{"compound": "cubic Sc4Rh4TeS3", "space_group": "P-43m", "method": "HSE12", "remark": "doubtful: it includes the strain energy of another functional's geometry", "ScRhTe–ScRhS mixing energy (F-43m endmembers as reference) [meV atom⁻¹]": 41.50}